Calculations on AlCl3 adsorbed on the mixed aluminum/scandium-terminated (111) face of Al3Sc already covered with 4.3 N(CH3)2 species per square nanometer (supercell area of 1.16 nm²) with rev-vdW-DF2 (remark: the layer rearranges into a higher form than its reference, and a lower one may exist) yield a shortest Cl–Sc bond length between adsorbate and surface of 2.88 Å and a longest Al-Cl bond length in the adsorbate of 2.21 Å.